First-principles data

Ru(10-15): cyclo[C(CHCH2)CHCHCHCHCH]* → cyclo[C(CHCH)CHCHCHCHCH]* + H* / rev-vdW-DF2 / C-H distance in the transition state (breaking bond): 1.64 Å / magnitude of the transition state's imaginary frequency (rigid slab): 862 cm-1 / net Bader charge on the adsorbate in the transition state: -0.79 e / zero-point correction to the forward barrier: -0.18 eV